crystal & space group & method & average volume per atom [Å³/atom] \\
\hline
Al$_6$Hf$_4$NbW & #12 & HISS & 18 \\